| crystal | symmetry | case | functional | work function [eV] |
|---|---|---|---|---|
| tantalum niobium telluride (Ta₂NbTe₆) | C2/m | (20-1)-oriented surface | vdW-DF3-opt2 | 5.0 |
| Ca4OsN4 | P-1 | (102) surface | DFT (r2SCAN) | 2.5 |